Simulation summary

r2SCAN+rVV10 gives hydroxylated monoclinic HfO$_2$($\bar{1}$11), with 2.3 terminal OH and 2.3 bridging OH per nm², after replacing 1.5 OH per nm² by Br (1.31 nm² cell) (remark: from a provisional projection) a ⟨ICOHP⟩ of intact Hf–O back bonds, before modification, surface Hf sites taking up 1 added Br of -4.13 eV and a final-state average ICOHP of the unbroken back bonds to O of surface Hf atoms having 1 added Br neighbors of -4.40 eV.
r2SCAN+rVV10 gives an originally pristine α-quartz SiO$_2$(0001) siloxane surface that has adsorbed 1.4 HCl per square nanometer (1.44 nm² cell) (remark: a rebuilt layer, which a real surface needn't reach; from a provisional projection) a ⟨ICOHP⟩ of intact Si–O back bonds, before modification, surface Si sites taking up 1 added Cl of -9.12 eV and a final-state average ICOHP of the unbroken back bonds to O of surface Si atoms having 1 added Cl neighbors of -8.81 eV.
r2SCAN+rVV10 predicts that the initially clean α-Al$_2$O$_3$(0001) surface after adsorption of 15.3 HCl molecules per nm² (1.37 nm² cell) (remark: a rebuilt layer, which a real surface needn't reach; from a provisional projection) has a pre-modification ⟨ICOHP(Al–O)⟩ over unbroken backbonds of outward-displaced surface Al coordinated by 2 added Cl of -6.44 eV and an average ICOHP of the intact Al–O back bonds after modification for a lifted surface Al atom bonded to 2 added Cl of -5.41 eV.
r2SCAN+rVV10 gives initially bare amorphous InGaZnO4, after adsorbing 1.7 HBr per nm² (1.16 nm² cell) (remark: a rebuilt layer, which a real surface needn't reach; from a provisional projection; one patch of a glass that a learned potential made) a ⟨ICOHP⟩ of intact Ga–O back bonds, before modification, surface Ga sites taking up 1 added Br of -5.54 eV and a final-state average ICOHP of the unbroken back bonds to O of surface Ga atoms having 1 added Br neighbors of -5.89 eV.